Simulation summary

Within r2SCAN on r2SCAN+rVV10 geometries, an O atom (bonded to H and C, and to Hf of the surface; donating an H bond to F) of intact adsorbed EtOH on a-HfO<sub>2</sub> with F coverage of 6.7 nm⁻² (adsorbate coverage of 0.84 per nm²) (remark: one small patch, and a learned potential made the glass; the surface is metastable, as it has a lower form; a bond of the surface opens) is found to have a Bader charge of O (ground state) of -1.24 e, a Bader charge of O (with the core hole, counting its charge) of -0.74 e and an adsorbate's gain of Bader electrons with the core hole (which overstates the charge transfer) of 0.16.
A surface O atom (bonded to 2 Al; accepting an H bond from F, accepting an H bond from O; level with the adsorbate-free surface's top heavy atom) beside reacted atomic F (turned into HF (with H from the slab, with no bond to the surface)) on hydroxylated α-Al2O3(0001), with 15.3 bridging OH per nm² (coverage 0.73 per nm²) was studied in r2SCAN on r2SCAN+rVV10 geometries (remark: other products may be lower), where its Bader charge of O (ground state) equals -0.98 e and its local spin moment of O (ground state) equals 0.65 μB.
Within r2SCAN on r2SCAN+rVV10 geometries, a surface O atom (bonded to 4 La; 0.6 Å below the adsorbate-free surface's top heavy atom) beside intact adsorbed pyridine on bare hexagonal La2O3(0001) (coverage 0.83 per nm²) (remark: a little less sure, as it converged slowly) is found to have a Bader charge of O (with the core hole, counting its charge) of -0.84 e.
Within r2SCAN on r2SCAN+rVV10 geometries, an O atom (in C9H24N3O3Zr; bonded to O and C; accepting 2 H bonds from O) of the adsorbed product of the step O-Zr(NEtMe)3* + O3 → O-Zr(NEtMe)2(NMeCHMe-OOOH)* (earlier: Zr(NEtMe)4 binds at O-H and loses NEtMe as HNEtMe) on α-cristobalite SiO<sub>2</sub>(101) surface with 4.9 single silanol groups per nm² (adsorbate coverage of 0.61 per nm²) (remark: the product may have lower forms; less sure, as electrons probably drifted into a level that the hole pulls down) is found to have a Bader charge of O (with the core hole, counting its charge) of -0.32 e and an adsorbate's gain of Bader electrons with the core hole (which overstates the charge transfer) of 0.11.
An O atom (in C9H17N2O3Zr; bonded to 2 O) of the adsorbed product of the step O-Zr(C5H5)(NMe2)2* + O3 → O-Zr(C5H5)(NMe2)(NMeCH2-OOOH)* (earlier: ZrCp(NMe2)3 binds at O-H and loses NMe2 as HNMe2) on hydroxyl-covered monoclinic ZrO<sub>2</sub>(-111) with a bridging OH density of 4.5 × 10¹⁴ cm⁻² (adsorbate coverage of 0.75 per nm²) was studied in r2SCAN on r2SCAN+rVV10 geometries (remark: the product may have lower forms), where its Bader charge of O (ground state) equals -0.05 e.
Within DFT (r2SCAN), N on O's site next to Y on Zr's site in HfZrO4 [Pc] (polar orthorhombic phase, Hf and Zr in alternate (001) planes, charge +2, on the O site with 2 Hf at 2.04 to 2.13 Å and 1 Zr at 2.17 Å) is found to have a Bader charge of O (mean over 2 atoms 3.8 Å from the defect's centre) of -1.33 e, a Bader charge of O (one atom 4.0 Å from the defect's centre) of -1.34 e, a Bader charge of O (one atom 4.4 Å from the defect's centre) of -1.32 e, a Bader charge of O (one atom 4.6 Å from the defect's centre) of -1.32 e and a Bader charge of Zr (one atom 4.7 Å from the defect's centre) of 2.68 e.